First-principles data

| Compound | Symmetry | Functional | Remark | Alloy formation enthalpy from the P-3m1 parent compounds Hf2N and Zr2N [meV atom⁻¹] |
|---|---|---|---|---|
| Hf5Zr3N4 | Cm | r2SCAN+SOC | doubtful: it includes the strain energy of another functional's geometry | -0.241 |